First-principles data

| compound | symmetry | theory | S K-edge XANES first-peak cross section (BSE) [Mb] |
|---|---|---|---|
| (SF3)(BF4) | P63mc | the Bethe-Salpeter equation for an X-ray absorption spectrum (on r2SCAN's bands) | 1.47 |